## zinc-blende AlP, Hg-on-Al substitution, substituted fraction x = 1/16
DFT-LDA results
computed largest gap near EF: 1.435 eV
computed gap between the highest occupied and lowest unoccupied levels: 0.000 eV
lab value: undoped AlP (zincblende, F-43m): band gap = 2.45 eV (298 K, indirect)